Calculated properties

According to DFT-r2SCAN, neutral Te on the Sn site in Sn2SrTe3 in P-3m1 (24-atom cell) has a mean outward relaxation of the nearest neighbours around the defect of 0.082 Å and a greatest distance moved by any host atom of 0.201 Å.

According to DFT-r2SCAN, a neutral W vacancy (site 1 of 2) in TiNbW2N4 in Pmm2 (32-atom cell) has a mean outward relaxation of the nearest neighbours around the defect of 0.078 Å and a greatest distance moved by any host atom of 0.148 Å.